- hydroxylated wurtzite ZnO(0001), with 5.6 bridging OH per nm², etch step *Zn + *OH + HF(g) + NH3(g) → *Zn-F + H2O(g) + NH3(g) (HF turning OH into H2O, with NH3 as the proton's relay), 1.08 nm² cell: HSE06-D3(BJ)//r2SCAN+rVV10 (remark: not checked against measurements; a better way to the gas may need less; the polar slab has an unscreened field) desorption energy of both gaseous products 1.93 eV